DFT results

At the rev-vdW-DF2 level, a (010) slab of OsBiSe (P21/c, monoclinic) (12.8-Å-thick slab) (remark: doubtful: it includes the strain energy of another functional's geometry) shows a surface energy of 1.10 J/m².
At the PET-MAD-S 1.6 (machine-learned potential) level, a (11-20) slab of BaSrRhGe (R3m, rhombohedral) (6.5-Å-thick slab) shows a surface energy of 0.64 J/m².
At the PBEsol level, the (100) surface of CaPtH4 (Immm) (7.7 Å film) shows a surface energy of 0.58 J/m².
At the PBEsol+SOC level, a (010) slab of Fe2HfSi2 (Pbcm, orthorhombic) (3.5-Å-thick slab) shows a surface energy of 2.63 J/m².
According to optB88-vdW, a (101) slab of V5Ir4Pt (P4/mmm, tetragonal) (10.7-Å-thick slab) (remark: doubtful: it includes the strain energy of another functional's geometry) has a surface energy of 2.86 J/m².
At the SevenNet-0 (machine-learned potential) level, a (110) slab of TaMn2Si (Fm-3m, cubic) (8.2-Å-thick slab) shows a surface energy of 2.18 J/m².
At the HSE06 level, a (11-20) slab of HgZnO2 (R-3m, rhombohedral) (9.6-Å-thick slab) shows a surface energy of 0.32 J/m².
According to PBEsol, a (100) slab of InGa2As2Sb (I-4m2, tetragonal) (8.4-Å-thick slab) has a surface energy of 0.56 J/m².
According to HSE06, the (101) surface of RbCo2Se2 (I4/mmm) (7.4 Å film) (remark: doubtful: it includes the strain energy of another functional's geometry) has a surface energy of 0.37 J/m².
At the HSE06 level, a (110) slab of Rb2PdCl3I (Amm2, orthorhombic) (6.2-Å-thick slab) shows a surface energy of 0.15 J/m².
At the PET-OMAD-S (machine-learned potential) level, a (010) slab of Ti2GaSi3 (Amm2, orthorhombic) (7.1-Å-thick slab) shows a surface energy of 2.10 J/m².
At the PBEsol level, the (110) surface of HfTaW2Si2 (Fmm2) (6.5 Å film) shows a surface energy of 2.53 J/m².
At the r2SCAN+SOC level, a (001) slab of YAgS2 (P-421m, tetragonal) (16.3-Å-thick slab) shows a surface energy of 0.64 J/m².
According to HISS, a (010) slab of Ca4AgCuN2 (Amm2, orthorhombic) (5.3-Å-thick slab) (remark: doubtful: it includes the strain energy of another functional's geometry) has a surface energy of 1.23 J/m².
According to PET-OMat-S (machine-learned potential), a (110) slab of half-Heusler TmNiSb (4.4-Å-thick slab) has a surface energy of 1.16 J/m².
At the HISS level, a (001) slab of FeNb2O6 (C2/m, monoclinic) (17.9-Å-thick slab) (remark: doubtful: it includes the strain energy of another functional's geometry) shows a surface energy of 1.13 J/m².
According to r2SCAN+D3(BJ), a (10-10) slab of Y2SiSe (R-3m, rhombohedral) (3.5-Å-thick slab) has a surface energy of 1.51 J/m².
According to PBEsol, a (11-20) slab of Zr2WVC4 (R3m, rhombohedral) (6.3-Å-thick slab) has a surface energy of 2.99 J/m².
At the SOGGA level, a (110) slab of Heusler TiPd2Al (Fm-3m, cubic) (6.6-Å-thick slab) (remark: doubtful: it includes the strain energy of another functional's geometry) shows a surface energy of 1.76 J/m².
At the HSE06 level, a (100) slab of CoCuAl (P21/m, monoclinic) (3.8-Å-thick slab) (remark: doubtful: it includes the strain energy of another functional's geometry) shows a surface energy of 1.74 J/m².
According to r2SCAN, a (100) slab of Rb2PdP2 (Cmcm, orthorhombic) (9.7-Å-thick slab) has a surface energy of 0.43 J/m².
At the PBEsol level, the (110) surface of Ni3Bi2Te2 (C2/m) (11.3 Å film) shows a surface energy of 0.67 J/m².
At the HISS level, a (110) slab of Fe3Pt2Ni (P4/mmm, tetragonal) (11.2-Å-thick slab) (remark: doubtful: it includes the strain energy of another functional's geometry) shows a surface energy of 1.76 J/m².
According to HSEsol, a (101) slab of LaCu2Zn4 (I4/mmm, tetragonal) (4.0-Å-thick slab) (remark: doubtful: it includes the strain energy of another functional's geometry) has a surface energy of 1.40 J/m².
According to r2SCAN+rVV10, a (10-10) slab of Sc3CoAl3Sn2 (P-62m, hexagonal) (6.0-Å-thick slab) has a surface energy of 1.29 J/m².
At the HSE06 level, a (101) slab of La5Cu4Zn (P4/mmm, tetragonal) (7.1-Å-thick slab) (remark: doubtful: it includes the strain energy of another functional's geometry) shows a surface energy of 1.01 J/m².
According to HSE06, the (100) surface of TaAu5 (C2/m) (11.9 Å film) (remark: doubtful: it includes the strain energy of another functional's geometry) has a surface energy of 0.90 J/m².
According to HSE06, a (100) slab of SrO2 (Immm, orthorhombic) (14.7-Å-thick slab) has a surface energy of 0.81 J/m².
At the r2SCAN+SOC level, a (001) slab of La2HfZrPt2 (Ibam, orthorhombic) (9.3-Å-thick slab) (remark: doubtful: it includes the strain energy of another functional's geometry) shows a surface energy of 1.37 J/m².
At the PBEsol level, a (11-20) slab of Y2SSeH2 (P-3m1, trigonal) (7.5-Å-thick slab) shows a surface energy of 1.14 J/m².
According to GAM, a (110) slab of CoNi3Cu2 (P4mm, tetragonal) (7.0-Å-thick slab) (remark: doubtful: it includes the strain energy of another functional's geometry) has a surface energy of 2.00 J/m².
According to BEEF-vdW, a (110) slab of MnP-type NiGe (5.8-Å-thick slab) (remark: doubtful: it includes the strain energy of another functional's geometry) has a surface energy of 1.50 J/m².